[HSE] SnCdHg3S5 [No. 160]: computed direct gap Eg,dir = 1.001 eV
[rev-vdW-DF2] GaInNAs [No. 31]: DOS near EF (about ±0.2 eV) = 0.031 states/eV per atom
[PET-MAD-S 1.6 (machine-learned potential)] Sb3AlN3As [No. 6]: minimum optical phonon frequency ω_min at the Γ point (imaginary modes negative) = 46.97 1/cm
[HISS] dinickel boride (Ni2B) [No. 140]: computed Eg = 0.00 eV; vs lab value: band gap = 0 eV (metallic, no gap)
[HSE] molybdenum diarsenide (MoAs2) [No. 205] (remark: doubtful: it includes the strain energy of another functional's geometry): energy per atom referenced to the C2/m structure = 533.8 meV atom⁻¹
[r²SCAN] Cu3O [No. 162], under 6 GPa: dilatation ΔV/V = -3.373 %
[HLE16] MgGeO3 [P21/m]: average ε∞ = 2.642, n∞ (orientational average) = 1.625; vs lab value: MgGeO3 (phase not stated): refractive index = 1.759 (at 589 nm, greatest principal value)
[r²SCAN] ScIrRhAl [I-4m2]: DOS near EF (about ±0.4 eV) = 0.201 states/eV per atom, frequency of the highest optical mode at Γ in the computed cell = 349.6 1/cm
[r²SCAN] Cs5H3F2 [No. 12], +1.2% equibiaxial strain in (001): mean atomic volume = 30.3 Å³/atom
[r2SCAN+D4+SOC] La4S4TeSe [C2/m]: hole eff. mass (directional harmonic avg.) = 1.523 m₀, La2S2Te–La2S2Se mixing energy (Immm endmembers as reference) = 9.608 meV atom⁻¹
[HSE06+D3(BJ)] 3R-tungsten(IV) sulfide, uniaxially strained by +0.5% along [11-20]: computed Eg = 1.58 eV; vs lab value: unstrained WS2 (3R, R3m): optical gap = 2.07 eV
[optB88-vdW] CsSrH2F [No. 123] (remark: doubtful): hole eff. mass (directional harmonic avg.) = 0.731 m₀
[SevenNet-0 (machine-learned potential)] YSc2In3Se6 [No. 12]: mean atomic volume = 27.1 Å³/atom
[MS-PBEl] Ti3Co2Ir3 [No. 189]: DOS near EF (about ±0.2 eV) = 0.895 states/eV per atom
[r²SCAN] MgPt2In [No. 139]: DOS near EF (about ±0.2 eV) = 0.229 states/eV per atom, Fermi velocity averaged over the Fermi surface = 10.80 10⁵ m/s, ħω_p (directional average) = 6.962 eV, ab-plane unscreened plasma frequency = 5.595 eV, Drude plasma frequency for light polarized along c = 9.100 eV, bulk resistivity × MFP, directional mean = 12.34 10⁻¹⁶ Ω m²
[optPBE-vdW] PoTeSe4 [No. 5]: hole eff. mass (directional harmonic avg.) = 0.212 m₀, frequency of the highest optical mode at Γ in the computed cell = 176.7 1/cm, TeSe2–PoSe2 mixing energy (C2 endmembers as reference) = 5.168 meV atom⁻¹